{"compound": "bare GaN(10-10)", "system": "ordered monolayer of the thiol C6HF5S (R-SH → RS* + H*, R = pentafluorophenyl, H* on a surface anion)", "method": "rev-vdW-DF2", "remark": "not checked against measurements; a small difference, which magnifies errors", "reaction energy per added molecule (on going from 2.43 to 3.04 per nm², negative if favourable) [eV]": -3.1, "reaction energy per added molecule (on going from 3.04 to 4.06 per nm², negative if favourable) [eV]": -2.2}
{"compound": "clean Ta(110) single-crystal surface", "system": "ordered monolayer of the carboxylic acid C3H6O2 (R-COOH → RCOO* + ½ H2, R = ethyl)", "method": "rev-vdW-DF2", "remark": "not checked against measurements; a small difference, which magnifies errors; at one density or more, a carboxylate has bent over, and binds through its carbon too", "reaction energy per added molecule (on going from 3.72 to 4.35 per nm², negative if favourable) [eV]": -2.4, "reaction energy per added molecule (on going from 4.35 to 5.21 per nm², negative if favourable) [eV]": -2.7}
{"compound": "bare MgO(100)", "system": "ordered monolayer of the alcohol C10H5F17O (R-OH → RO* + H*, R = 1H,1H,2H,2H-perfluorodecyl, H* on a surface anion)", "method": "optB88-vdW on rev-vdW-DF2 geometries", "remark": "not checked against measurements; a small difference, which magnifies errors; at one density or more, protons moved, so the layer isn't quite the equation's product", "reaction energy per added molecule (on going from 2.84 to 3.25 per nm², negative if favourable) [eV]": -3.4, "reaction energy per added molecule (on going from 3.25 to 3.79 per nm², negative if favourable) [eV]": -1.6}
{"compound": "bare Ir(111)", "system": "ordered monolayer of the alkyne C6H10 (R-C≡CH → RCC* + ½ H2, R = butyl)", "method": "optB88-vdW on rev-vdW-DF2 geometries", "remark": "not checked against measurements; a thicker slab probably binds a little more strongly; a small difference, which magnifies errors", "reaction energy per added molecule (on going from 3.93 to 4.49 per nm², negative if favourable) [eV]": -1.0, "reaction energy per added molecule (on going from 4.49 to 5.24 per nm², negative if favourable) [eV]": -1.1}
{"compound": "clean Ni(111) single-crystal surface", "system": "ordered monolayer of the thiol C11H24S (R-SH → RS* + ½ H2, R = undecyl)", "method": "rev-vdW-DF2", "remark": "not checked against measurements; a small difference, which magnifies errors", "reaction energy per added molecule (on going from 3.85 to 4.81 per nm², negative if favourable) [eV]": -2.5, "reaction energy per added molecule (on going from 4.81 to 5.50 per nm², negative if favourable) [eV]": -2.5}
{"compound": "pristine (1-102) face of the α polymorph of Al₂O₃", "system": "ordered monolayer of the amine C10H6F17N (R-NH2 → RNH2*, R = 1H,1H,2H,2H-perfluorodecyl)", "method": "rev-vdW-DF2", "remark": "not checked against measurements; a small difference, which magnifies errors", "reaction energy per added molecule (on going from 2.05 to 2.74 per nm², negative if favourable) [eV]": -2.1, "reaction energy per added molecule (on going from 2.74 to 3.08 per nm², negative if favourable) [eV]": -2.4}
{"compound": "clean Ag(111) single-crystal surface", "system": "ordered monolayer of the carboxylic acid C12H24O2 (R-COOH → RCOO* + ½ H2, R = undecyl)", "method": "BEEF-vdW on rev-vdW-DF2 geometries", "remark": "not checked against measurements; a small difference, which magnifies errors", "reaction energy per added molecule (on going from 3.97 to 4.63 per nm², negative if favourable) [eV]": -1.4, "reaction energy per added molecule (on going from 4.63 to 5.56 per nm², negative if favourable) [eV]": 0.3}
{"compound": "bare (110) surface of RuAl", "system": "ordered monolayer of the sulfonic acid C10H5F17O3S (R-SO3H → RSO3* + ½ H2, R = 1H,1H,2H,2H-perfluorodecyl)", "method": "rev-vdW-DF2", "remark": "not checked against measurements; r2SCAN+rVV10's magnetism here may be an artefact; a small difference, which magnifies errors", "reaction energy per added molecule (on going from 2.28 to 2.66 per nm², negative if favourable) [eV]": -2.7, "reaction energy per added molecule (on going from 2.66 to 3.19 per nm², negative if favourable) [eV]": -2.7}
{"compound": "bare tetragonal SrTiO3(001), SrO-ended", "system": "ordered monolayer of the sulfonic acid C6H6O3S (R-SO3H → RSO3* + H*, R = phenyl, H* on a surface anion)", "method": "r²SCAN+rVV10 on rev-vdW-DF2 geometries", "remark": "not checked against measurements; a small difference, which magnifies errors; at one density or more, includes a rearrangement of the surface", "reaction energy per added molecule (on going from 3.30 to 4.95 per nm², negative if favourable) [eV]": -2.2}
{"compound": "bare Pt(111)", "system": "ordered monolayer of the carboxylic acid C7H5F9O2 (R-COOH → RCOO* + ½ H2, R = 1H,1H,2H,2H-perfluorohexyl)", "method": "optB88-vdW on rev-vdW-DF2 geometries", "remark": "not checked against measurements; a small difference, which magnifies errors", "reaction energy per added molecule (on going from 2.50 to 3.00 per nm², negative if favourable) [eV]": -1.0, "reaction energy per added molecule (on going from 3.00 to 3.75 per nm², negative if favourable) [eV]": -0.9}
{"compound": "clean Rh(111) single-crystal surface", "system": "ordered monolayer of the alkyne C20H38 (R-C≡CH → RCC* + ½ H2, R = octadecyl)", "method": "BEEF-vdW on rev-vdW-DF2 geometries", "remark": "not checked against measurements; a small difference, which magnifies errors", "reaction energy per added molecule (on going from 4.02 to 4.60 per nm², negative if favourable) [eV]": -3.0, "reaction energy per added molecule (on going from 4.60 to 5.36 per nm², negative if favourable) [eV]": -3.3}
{"compound": "clean Ru(10-10) single-crystal surface", "system": "ordered monolayer of the phosphonic acid C12H27O3P (R-PO(OH)2 → RPO3H* + ½ H2, R = dodecyl)", "method": "r²SCAN+rVV10 on rev-vdW-DF2 geometries", "remark": "not checked against measurements; a small difference, which magnifies errors", "reaction energy per added molecule (on going from 3.49 to 4.36 per nm², negative if favourable) [eV]": -3.8}
{"compound": "bare (110) surface of RuO₂", "system": "ordered monolayer of the alcohol C4H10O (R-OH → RO* + H*, R = butyl, H* on a surface anion)", "method": "BEEF-vdW on rev-vdW-DF2 geometries", "remark": "not checked against measurements; r2SCAN+rVV10's magnetism here may be an artefact; a small difference, which magnifies errors; at one density or more, protons moved, so the layer isn't quite the equation's product; at one density or more, without spin, though the layer may be magnetic", "reaction energy per added molecule (on going from 3.40 to 5.10 per nm², negative if favourable) [eV]": -0.8}
{"compound": "clean wurtzite ZnO(10-10)", "system": "ordered monolayer of the thiol C12H23F3S (R-SH → RS* + H*, R = 12,12,12-trifluorododecyl, H* on a surface anion)", "method": "rev-vdW-DF2", "remark": "not checked against measurements; a small difference, which magnifies errors", "reaction energy per added molecule (on going from 2.39 to 2.98 per nm², negative if favourable) [eV]": -3.1, "reaction energy per added molecule (on going from 2.98 to 3.98 per nm², negative if favourable) [eV]": -2.6}
{"compound": "bare (100) surface of TiN", "system": "ordered monolayer of the alkyne C8H6 (R-C≡CH → RCC* + ½ H2, R = phenyl)", "method": "rev-vdW-DF2", "remark": "not checked against measurements; a small difference, which magnifies errors", "reaction energy per added molecule (on going from 3.20 to 3.74 per nm², negative if favourable) [eV]": -0.5, "reaction energy per added molecule (on going from 3.74 to 4.48 per nm², negative if favourable) [eV]": -0.7}
{"compound": "rutile GeO₂, clean (110) surface", "system": "ordered monolayer of the sulfonic acid C6H6O3S (R-SO3H → RSO3* + H*, R = phenyl, H* on a surface anion)", "method": "BEEF-vdW on rev-vdW-DF2 geometries", "remark": "not checked against measurements; sensitive to the slab's thickness; a small difference, which magnifies errors", "reaction energy per added molecule (on going from 2.80 to 3.74 per nm², negative if favourable) [eV]": -0.6}
{"compound": "bare (110) surface of NiAl", "system": "ordered monolayer of the amine C12H27N (R-NH2 → RNH2*, R = dodecyl)", "method": "rev-vdW-DF2", "remark": "not checked against measurements; a small difference, which magnifies errors", "reaction energy per added molecule (on going from 3.46 to 4.33 per nm², negative if favourable) [eV]": -1.5}
{"compound": "clean Au(111) single-crystal surface", "system": "ordered monolayer of the amine C10H6F17N (R-NH2 → RNH2*, R = 1H,1H,2H,2H-perfluorodecyl)", "method": "r²SCAN+rVV10 on rev-vdW-DF2 geometries", "remark": "not checked against measurements; without the herringbone reconstruction; a small difference, which magnifies errors", "reaction energy per added molecule (on going from 2.29 to 2.75 per nm², negative if favourable) [eV]": -1.7, "reaction energy per added molecule (on going from 2.75 to 3.43 per nm², negative if favourable) [eV]": -1.4}
{"compound": "bare AlN(10-10)", "system": "ordered monolayer of the phosphonic acid C6H2F5O3P (R-PO(OH)2 → RPO3H* + H*, R = pentafluorophenyl, H* on a surface anion)", "method": "optB88-vdW on rev-vdW-DF2 geometries", "remark": "not checked against measurements; a small difference, which magnifies errors; at one density or more, protons moved, so the layer isn't quite the equation's product", "reaction energy per added molecule (on going from 2.59 to 3.24 per nm², negative if favourable) [eV]": -8.4}
{"compound": "bare ZrN(100)", "system": "ordered monolayer of the phosphonic acid C4H11O3P (R-PO(OH)2 → RPO3H* + ½ H2, R = butyl)", "method": "optB88-vdW on rev-vdW-DF2 geometries", "remark": "not checked against measurements; a small difference, which magnifies errors", "reaction energy per added molecule (on going from 3.18 to 3.82 per nm², negative if favourable) [eV]": -4.3, "reaction energy per added molecule (on going from 3.82 to 4.77 per nm², negative if favourable) [eV]": -4.6}
{"compound": "rutile TiO₂, clean (110) surface", "system": "ordered monolayer of the amine C6H7N (R-NH2 → RNH2*, R = phenyl)", "method": "rev-vdW-DF2", "remark": "not checked against measurements; sensitive to the slab's thickness; a small difference, which magnifies errors; at one density or more, not every molecule is bonded to the surface", "reaction energy per added molecule (on going from 3.49 to 5.23 per nm², negative if favourable) [eV]": -0.5}
{"compound": "bare (001)-oriented monoclinic WO₃ surface", "system": "ordered monolayer of the phosphonic acid C11H26NO3P (R-PO(OH)2 → RPO3H* + H*, R = 11-aminoundecyl, H* on a surface anion)", "method": "BEEF-vdW on rev-vdW-DF2 geometries", "remark": "not checked against measurements; a small difference, which magnifies errors; at one density or more, protons moved, so the layer isn't quite the equation's product", "reaction energy per added molecule (on going from 1.84 to 3.69 per nm², negative if favourable) [eV]": -1.8}
{"compound": "bare WC(0001), ending in W", "system": "ordered monolayer of the carboxylic acid C7H6O2 (R-COOH → RCOO* + ½ H2, R = phenyl)", "method": "BEEF-vdW on rev-vdW-DF2 geometries", "remark": "not checked against measurements; a small difference, which magnifies errors; at one density or more, a carboxylate has bent over, and binds through its carbon too; at one density or more, a ring has leant over, and binds through its carbons", "reaction energy per added molecule (on going from 3.42 to 3.90 per nm², negative if favourable) [eV]": -3.1, "reaction energy per added molecule (on going from 3.90 to 4.55 per nm², negative if favourable) [eV]": -2.0}
{"compound": "clean Cu(110) single-crystal surface", "system": "ordered monolayer of the phosphonic acid C12H27O3P (R-PO(OH)2 → RPO3H* + ½ H2, R = dodecyl)", "method": "rev-vdW-DF2", "remark": "not checked against measurements; a thicker slab binds a little more weakly; a small difference, which magnifies errors", "reaction energy per added molecule (on going from 3.19 to 3.72 per nm², negative if favourable) [eV]": -3.7, "reaction energy per added molecule (on going from 3.72 to 4.46 per nm², negative if favourable) [eV]": -3.3}